Computed values

Within HSE06, an O vacancy plus 2 H near the a-SiO₂/a-InGaZnO₄ heterointerface, model 2 (5.7 Å into the amorphous SiO2 from interface 2) (remark: one site in one model; the passivant doesn't stay bonded at the defect; includes a wider rearrangement of the stack; an unsure charge correction; not checked against measurements) is found to have a binding energy (positive if bound) relative to 2 separate atoms of interstitial H 5.0 Å into the amorphous SiO2 (Fermi level at the VBM of amorphous InGaZnO4) of 1.21 eV.